{"compound": "BeK4P2", "space_group": "R-3m", "method": "r2SCAN+rVV10", "K RMS displacement per axis at 0 K [Å]": 0.070, "Be RMS displacement per axis at 0 K [Å]": 0.076, "P RMS displacement per axis at 0 K [Å]": 0.065}
{"compound": "YbPdH3", "space_group": "Pm-3m", "method": "r²SCAN", "Yb RMS displacement per axis at 0 K [Å]": 0.036, "Pd RMS displacement per axis at 0 K [Å]": 0.039, "H RMS displacement per axis at 0 K [Å]": 0.154}
{"compound": "Ca7CuPt2O12", "space_group": "C2", "method": "r²SCAN", "Ca RMS displacement per axis at 0 K [Å]": 0.047, "Cu RMS displacement per axis at 0 K [Å]": 0.042, "Pt RMS displacement per axis at 0 K [Å]": 0.026, "O RMS displacement per axis at 0 K [Å]": 0.058}
{"compound": "CCa4N4", "space_group": "Pnma", "method": "r²SCAN", "Ca RMS displacement per axis at 0 K [Å]": 0.048, "C RMS displacement per axis at 0 K [Å]": 0.061, "N RMS displacement per axis at 0 K [Å]": 0.066}
{"compound": "AgSSrTe2Y", "space_group": "Cmcm", "method": "r2SCAN+rVV10", "Ag RMS displacement per axis at 0 K [Å]": 0.047, "Sr RMS displacement per axis at 0 K [Å]": 0.047, "Y RMS displacement per axis at 0 K [Å]": 0.042, "Te RMS displacement per axis at 0 K [Å]": 0.039, "S RMS displacement per axis at 0 K [Å]": 0.053}
{"compound": "beta-AlNaO2", "method": "r²SCAN", "Na RMS displacement per axis at 0 K [Å]": 0.064, "Al RMS displacement per axis at 0 K [Å]": 0.044, "O RMS displacement per axis at 0 K [Å]": 0.057}
{"compound": "Mo3V", "space_group": "Fm-3m", "method": "r²SCAN", "V RMS displacement per axis at 0 K [Å]": 0.038, "Mo RMS displacement per axis at 0 K [Å]": 0.031}
{"compound": "K2O7Pu2", "space_group": "C2/c", "method": "r²SCAN", "K RMS displacement per axis at 0 K [Å]": 0.064, "Pu RMS displacement per axis at 0 K [Å]": 0.027, "O RMS displacement per axis at 0 K [Å]": 0.065}